Simulation summary

moissanite-6H (SiC), at 2.5 GPa / DD-RSH-CAM / calculated E_g^dir: 4.395 eV [measured: SiC (3C, F-43m) at ambient pressure: smallest direct gap 6.0 eV (298 K)]
Cu3PtGa4 in P4/mmm / HSE06 hybrid DFT (remark: doubtful) / density of states within about 0.2 eV of the Fermi energy: 0.256 states/eV per atom
Mg2SiO4 in No. 227, -2.4% biaxial strain in the (001) plane / DFT (PBEsol) / total (electronic + ionic) dielectric constant: 8 [measured: unstrained Mg2SiO4 (Pnma): static permittivity 6.4 (ceramic, at 8 GHz)]
Ni2PtPd in No. 123 / r2SCAN meta-GGA / density of states within about 0.2 eV of the Fermi energy: 1.146 states/eV per atom / ⟨v_F⟩: 3.232 10⁵ m/s / spin polarization near E_F: -70.01 % / maximum local spin moment: 0.943 μ_B
In2Al2PAs3 in P-4m2, +2% biaxial strain in the (110) plane / PET-MAD-S 1.6+D3(BJ) (machine-learned potential) / lowest optical-branch frequency at the BZ center (negative for an imaginary mode): 60.65 cm-1
La2InSn in P4/mmm / SCAN / calculated energy band gap: 0.0 eV
Zn4SnSe5 in I4/mmm / r2SCAN meta-GGA / mean atomic volume: 21 Å³ per atom
TiGe in No. 123 / OFR2 / mean atomic volume: 17 Å³ per atom
K4AuHCl2 in No. 10 / HSE06 hybrid DFT / calculated E_g^dir: 3.478 eV
MoSnS4 in No. 82, on the lattice of HfSnS4 / GW (G₀W₀@HSE06) (remark: doubtful) / calculated E_g^dir: 0.712 eV
CaYRh2 in No. 65 / optB88-vdW / density of states within about 0.4 eV of the Fermi energy: 0.425 states/eV per atom
GePb2C2Sn in No. 119 / HISS / mean atomic volume: 22 Å³ per atom
GeSn6C in No. 156, -1.2% biaxial strain in the (0001) plane / HSE03 / mean atomic volume: 28 Å³ per atom
Sc2TeSe in No. 187, +1.5% uniaxial strain along [0001] / r2SCAN meta-GGA / 300 K lattice-scattering resistivity in the basal plane: 57.57 uOhm cm / phonon-limited resistivity along the c axis at room temperature: 44.39 uOhm cm / electron-phonon interaction constant lambda: 0.325 / mean free path of electrons at room temperature: 4.583 nm
Sc2O3 in No. 12, on the lattice of Ga2O3 / r2SCAN meta-GGA (remark: doubtful: a control may not isolate what it is meant to, or may not be quite as described) / calculated energy band gap: 3.6 eV [measured: unstrained Sc2O3 (Ia-3): band gap 5.7 eV]
Zn2Cd2SeS3 in P1 / HSE06 hybrid DFT / calculated E_g^dir: 2.131 eV
AlGeP in No. 156 / DFT (PBEsol) (remark: without LO-TO splitting) / ω_max(Γ): 432 cm-1
MgSO4 in No. 82, +1% uniaxial strain along [001], other dimensions held / OFR2 / E_strain: -0.056 meV atom⁻¹ / axial stress under uniaxial loading (tensile positive): 0.191 GPa
Ti4GeC2S in No. 187 / r2SCAN meta-GGA / density of states within about 0.2 eV of the Fermi energy: 0.392 states/eV per atom
Hf3TaN in Pm-3m / r2SCAN meta-GGA / heat of formation: -0.8 eV atom⁻¹
Na2CdSnCl6 in R3 / r2SCAN meta-GGA / unit cell dimension a: 6.956 Å / c-axis length: 18.79 Å / density: 3.099 g/cm^3 / mean nearest-neighbour (NN) spacing: 2.685 Å
orthorhombic PtSi in Pnma, +3% biaxial strain in the (100) plane / r2SCAN meta-GGA / density of states within about 0.2 eV of the Fermi energy: 0.251 states/eV per atom / E_strain: 26.09 meV atom⁻¹ / ⟨σ_∥⟩ (tension positive): 8.846 GPa
Sn2Te3 in No. 12 / HSEsol / calculated energy band gap: 0.0 eV
Zn2SiO4-II, at 9 GPa / HSE06 hybrid DFT / calculated energy band gap: 5.0 eV [measured: Zn2SiO4 (willemite, R-3) at ambient pressure: band gap 5.4 eV]